Calculated properties

Crystal & Space group & System & Theory & Remark & Result \\
\hline
first intermediate in the aqueous cleavage of the Si-O bond of Si(OH)2-O in the ring Si(OH)2O(SiH2O)4 (a cluster model of SiO2) by acid hydrolysis with H3O⁺ & - & 3 further explicit waters, etchant at 1 mol/L, associative path; at this point: adduct & B3LYP-D4/C-PCM & - & Si-O distance (bond to the leaving group) 1.654 Å \\
Al(CH$_3$)F adsorbed on the Al-terminated RuAl(100) surface & - & - & optB88-vdW//rev-vdW-DF2 & the same calculation in rev-vdW-DF2 missed its lab check & formation energy (against Al(s), CH4(g), HF(g) and H2(g)) -1.86 eV \\
HfO$_2$:Cr (Pca2₁, 6.25% cation-site substitution, 1.56% of O sites vacant for charge balance) & - & stress-free, one quasi-random Hf30Cr2O63 cell, single domain, axis 1 the long one and 3 along the polarization as counted from fluorite & HSE06 & not checked against measurements & elastic constant C44 93 GPa; elastic constant C55 74 GPa; elastic constant C66 125 GPa \\
an isolated pair of neutral Sr and I atoms & - & lowest electronic state found, relative to the separate atoms & scalar-relativistic PBE0 & not checked against measurements & interaction energy (0.35 Å apart) 7987.7 eV; interaction energy (0.4 Å apart) 5489.9 eV; interaction energy (0.45 Å apart) 3912.2 eV; interaction energy (0.5 Å apart) 2895.2 eV; interaction energy (0.6 Å apart) 1689.1 eV; interaction energy (0.7 Å apart) 1009.8 eV \\
an extra Na atom in amorphous silicon oxycarbide with 9% C and no H & - & charge +1, mean over cells & r2SCAN & the glass is a bond-switching model & Bader charge of Na (at the transition state of migration) 0.94 e; net spin moment (at the transition state of migration) 0 μB; distance from Na to its nearest atom (at the transition state of migration) 2.37 Å; strain energy of the glass (at the transition state of migration) 0.28 eV \\
N dopant at the O site of amorphous In-Ga-O with cation ratio In:Ga = 1:1 & - & mean over sites & HSE06 (relaxed in HSE06) & a learned potential made the glass; not checked against measurements, and a related check on crystals missed & effective correlation energy U -0.25 eV \\
α-Si3N4 & P31c & Y on Si's site, on the 6c site with 4 N neighbours at a mean 1.74 Å, with the pure elements as reservoirs & HSE06 & a hybrid suits this metal reservoir poorly; not checked against measurements & formation energy with Fermi level in mid gap 1.41 eV; most stable charge with Fermi level in mid gap -1 e; formation energy with Fermi level at valence band top (charge +2) 2.34 eV; formation energy with Fermi level at valence band top (charge +1) 2.64 eV; formation energy with Fermi level at valence band top (charge 0) 3.00 eV; formation energy with Fermi level at valence band top (charge -1) 4.47 eV \\
wurtzite beryllia & - & complex formed by a missing Be atom and B at the Be position, charge +1, C1 symmetry, local vibrational mode: the only one, mainly a stretch of O-B & r2SCAN & may lie within the host's longitudinal optical band & share of the mode's kinetic energy (on the defect's B) 0.53; share of the mode's kinetic energy (on an O 1.43 Å from the defect's B) 0.17; angle of the motion from the c axis (for the defect's B) 67 degrees \\
rutile-type TiO$_2$–SnO$_2$ superlattice with (100) interfaces & - & 1 and 3 cation planes in turn, stress-free, space group P2, the ideal rutile cell's axes & LDA & not checked against measurements; undoped rutile TiO2 comes out much too soft & mean polar displacement of Ti along a 0.000 Å; mean polar displacement of Ti along b 0.000 Å; mean polar displacement of Ti along c 0.172 Å; ionic polarization from formal charges 8.1 μC/cm² \\
amorphous InGaZnO_x (In/Ga/Zn molar ratio 4/1/1) & - & In atom (with a share of the trapped electrons; neighbours O at 2.12, 2.16, 2.24, 2.46 and 2.51 Å; nearest metal In at 2.81 Å; 3.75 Å from the defect) at interstitial H (charge -1; as a hydroxyl; nearest metals Ga at 2.3 Å, In at 2.4 Å, In at 2.6 Å, Zn at 2.7 Å and In at 2.7 Å) & r2SCAN & a learned potential made the glass; metals trap two of the electrons, and in HSE06 such forms are almost never as stable as charge +1 & gain of s electrons in the atom's sphere (relative to the same atom without the defect) 0.12 \\
rutile-phase TiO$_2$ & - & (001) film at +3% biaxial strain, space group I-4, the ideal rutile cell's axes a ≤ b, single domain at 0 K and fixed strain & r2SCAN+rVV10 with PBEsol's Born charges and ε∞ & this method missed its lab check; undoped rutile TiO2 comes out much too soft & mean static permittivity 140; static permittivity normal to the film 198; static permittivity along a 112; static permittivity along b 112; static permittivity along c 198 \\
amorphous Ga$_2$O$_3$ (a-Ga$_2$O$_3$) & - & O atom (bonded to 3 Ga; 3.14 Å from the defect) at interstitial H (charge +1; as a hydroxyl; nearest metals Ga at 2.4 Å, Ga at 2.5 Å, Ga at 2.6 Å, Ga at 2.7 Å and Ga at 3.2 Å) & LAK on r2SCAN geometries & such values missed their lab check; a learned potential made the glass & quadrupole coupling C_Q of ¹⁷O 5.79 MHz \\
Si$_4$O$_5$N$_2$-covered Si(001) & - & O atom (bonded to 2 Si at 1.63 to 1.64 Å with an angle of 139°; 2.6 Å from the defect's centre; 1.4 Å into the amorphous Si4O5N2 from the interface) at an O vacancy (charge 0; 1.3 Å into the amorphous Si4O5N2 from the interface) in a stack & PBEsol ΔSCF on HSE06 geometries & atoms' shifts narrowly missed their lab check; one small model of the interface & core-level O 1s binding-energy shift (relative to the same atom without the defect) -0.25 eV; initial-state part of the O 1s shift (relative to the same atom without the defect) -0.08 eV; final-state (screening) part of the O 1s shift (relative to the same atom without the defect) -0.17 eV \\
monoclinic HfO2 & P21/c & interstitial Fe, charge +1, spin 3/2, about Ci symmetry, nucleus: O with 4 Hf at 2.17 to 2.27 Å, 2.61 Å from the atom with the most spin, mean of 2 alike & r2SCAN on HSE06 geometries & in a test radical the isotropic part was over 25% off the all-electron value & isotropic ¹⁷O hyperfine coupling a -6.68 MHz; axial ¹⁷O hyperfine coupling b (A∥ = a + 2b) -1.67 MHz \\
zinc blende Ge$_{0.5}$Si$_{0.5}$ & F$\bar{4}$3m, No. 216 & Fe interstitial & r2SCAN with HSE06 band edges & a lower state may be missing; less sure for a partly filled d or f shell & transition level above valence band (+1/0) 0.33 eV; transition level below conduction band (+1/0) 0.76 eV \\
the reaction CH3CH2C* → CH3CHC* + H* on Sc/Si-terminated ScSi(010) (axes c < a < b) & - & - & harmonic transition-state theory on rev-vdW-DF2 & this method missed its lab check on barriers & log10 of the backward rate constant in s⁻¹ (300 °C, per site at unit coverages) 5.9 \\